Calculated properties

* BaCaZr2O6 (barium calcium zirconium oxide) (Amm2, No. 38): PBE conduction-band effective mass 0.75 m0
* Ti-Pd-Al compound TiPdAl2 (Fm-3m, No. 225), at 4.5 GPa: PBEsol unit-cell parameter a 6.142 angstrom, ρ 5.968 g cm⁻³, mean NN distance 2.660 angstrom, ⟨d⟩ from the Pd site to its 8 NNs 2.660 angstrom
* ScInSi2O7 (C2, No. 5): SevenNet-l3i5 (machine-learned potential) average volume per atom 12.1 Å³/atom
* high cristobalite (silicon(IV) oxide), -2.4% uniaxial strain along [111]: LDA E(ε) − E(0) 6.220 meV atom⁻¹, σ (uniaxial, tension positive) -4.765 GPa
* Ta-W compound TaW (P2/m, No. 10): PBE average volume per atom 17.1 Å³/atom
* Cs2FeGaS4 (C2), +3% biaxial strain in the (001) plane: WC (remark: doubtful) mh* (harmonic average over directions) 2.954 m0
* Ni-Au compound Ni5Au2 (C2/m, No. 12): PBE ΔEf 0.09 eV atom⁻¹
* WMoO6 (tungsten molybdenum oxide) (P2_1/m, No. 11): SevenNet-0 (machine-learned potential) compression modulus 156 GPa